Computed values

Q: What does DFT (r2SCAN) give for LiAgGeO2 in P42/mnm?
A: The formation energy is -1.20 eV per atom.

Q: What does DFT-PBEsol give for Ti12Mn12N5 in F-43m?
A: The density is 6.49 g/cm³, the energy above competing phases is 76 meV/atom and the states at Fermi level is 0.52 per eV per atom.